Calculated properties

monoclinic WMoS₃Se (space group No. 8), atomically thin sheet, 2-layer-thick film | rVV10 (remark: doubtful) | electron affinity 4.91 eV
monoclinic SnGe₄Si (space group No. 6), neutral missing Sn atom (next to 4 Ge), 24-atom cell, chemical potentials of the pure elements | DFT-r2SCAN | defect formation energy 2.43 eV
orthorhombic CaAu₂Al (space group No. 62), (100) face, 3.7 Å thick layer | DFT (LDA) (remark: doubtful) | density of states within about 0.2 eV of the Fermi level 0.580 states/eV per atom
rhombohedral FrLuSe₂ (space group No. 166), (112̄0) face, 8.2 Å thick layer | mBEEF | ionization energy 4.46 eV
NbRu3 (space group I4/mmm), (100) surface, 7.7 Å film | HSE03 | work function 4.32 eV
trigonal SrMgCu₂Si₂ (space group No. 164), neutral Cu antisite on the Mg site, 24-atom cell, chemical potentials of the pure elements | r2SCAN+SOC (remark: doubtful: it includes the strain energy of another functional's geometry) | defect formation energy 0.81 eV
orthorhombic TaMoS₃Se (space group No. 26), atomically thin sheet, 1 layer thick | DFT-r2SCAN | computed band gap 0.00 eV
trigonal ordered GaSe₀.₅S₀.₅ (space group No. 164), atomically thin sheet, 3-layer-thick film | r2SCAN+D3(BJ) | cleavage energy 0.27 J/m2
tetragonal Ta₂RuPt (space group No. 139), Co dopant on a Ru site, substitution level 1/8 | DFT-PBEsol | density of states within about 0.4 eV of the Fermi level 0.729 states/eV per atom
AlGaGeO5 (space group Cmc21) | MACE-MPA-0+D3(BJ) (machine-learned potential) | shear modulus (Hill average) 85.06 GPa | Young's modulus (Hill average) 221.7 GPa | highest zone-centre vibration of the computed cell 853.9 cm⁻¹ | energy of mixing from Ga2GeO5 and Al2GeO5 in the Cmcm structure 5.029 meV/atom | Poisson's ratio (Hill average) 0.303 | longitudinal speed of sound in a polycrystal 7.794 km/s
CaPtH₄, (001) thin film, around 10 Å in thickness, indices relative to the ordered structure's axes, outermost H exchanged for Cl | DFT (LDA) | density of states within about 0.2 eV of the Fermi level 0.236 states/eV per atom
chalcopyrite cadmium germanium arsenide, Mg dopant on a Ge site, 10% Mg-doped | PBEsol+D3(BJ) | largest spin moment on one atom 0.000 μB